DFT results

## an extra Cu atom in amorphous Ga2O3, charge +2, mean over cells
HSE06 on r2SCAN geometries results
remark: not checked against measurements; a learned potential made the glass; a lower path may be missing
overall barrier to travel 10 Å from the most stable position: 3.28 eV

## interstitial Li in low-density vitreous SiO<sub>2</sub>, total charge +1, sample mean over the set of cells
HSE06 on r2SCAN geometries results
remark: not checked against measurements; the glass is a bond-switching model
overall barrier to travel 10 Å from the most stable position: 0.64 eV

## interstitial metal impurity, Ru, in hydrogenated amorphous Si with 10 at.% H, total charge +1, sample mean over the set of cells
PBEsol on r2SCAN geometries results
remark: not checked against measurements; a learned potential made the glass; a saddle is unconfirmed; a lower path may be missing; charge or spin leaves the guest in some cells
overall barrier to travel 10 Å from the most stable position: 2.11 eV

## amorphous MgSiO<sub>3</sub> with one added Cu atom, total charge +1, sample mean over the set of cells
HSE06 on r2SCAN geometries results
remark: not checked against measurements; a learned potential made the glass
overall barrier to travel 10 Å from the most stable position: 1.84 eV

## interstitial Cu in OH-containing a-SiO<sub>2</sub> at one OH group per six Si, total charge +1, sample mean over the set of cells
DD-PBE0 on r2SCAN geometries results
remark: not checked against measurements; the glass is a bond-switching model
overall barrier to travel 10 Å from the most stable position: 0.85 eV

## amorphous Al<sub>2</sub>SiO<sub>5</sub> with one added Al atom, total charge 0, sample mean over the set of cells
r2SCAN results
remark: not checked against measurements; a learned potential made the glass; a lower path may be missing
overall barrier to travel 10 Å from the most stable position: 3.06 eV

## single Cu interstitial in densified amorphous SiO<sub>2</sub>, total charge 0, sample mean over the set of cells
HSE06 on r2SCAN geometries results
remark: not checked against measurements; the glass is a bond-switching model
overall barrier to travel 10 Å from the most stable position: 0.92 eV

## one excess Cu atom in amorphous carbon hydrogenated to 36 at.% H, total charge +1, sample mean over the set of cells
DD-PBE0 on r2SCAN geometries results
remark: not checked against measurements; the glass is a bond-switching model
overall barrier to travel 10 Å from the most stable position: 2.01 eV

## interstitial metal impurity, Cu, in hydrogenated amorphous Si with 10 at.% H, total charge 0, sample mean over the set of cells
PBEsol on r2SCAN geometries results
remark: not checked against measurements; a learned potential made the glass; charge or spin leaves the guest in some cells; a saddle is unconfirmed
overall barrier to travel 10 Å from the most stable position: 1.10 eV

## an extra Al atom in amorphous silicon oxycarbide with 9% C and no H, charge 0, mean over cells
PBEsol on r2SCAN geometries results
remark: not checked against measurements; the glass is a bond-switching model; charge or spin leaves the guest in some cells
overall barrier to travel 10 Å from the most stable position: 2.83 eV

## amorphous As<sub>2</sub>Se<sub>3</sub> with one added Ag atom, total charge +1, sample mean over the set of cells
DD-PBE0 on r2SCAN geometries results
remark: the same calculation in r2SCAN missed its lab check; a learned potential made the glass; the guest binds to a flaw of the glass in some cells
overall barrier to travel 10 Å from the most stable position: 0.59 eV

## an extra Na atom in hydrogenated amorphous carbon (a-C:H) with 36% H, charge +1, mean over cells
r2SCAN+rVV10 on r2SCAN geometries results
remark: not checked against measurements; the glass is a bond-switching model
overall barrier to travel 10 Å from the most stable position: 0.85 eV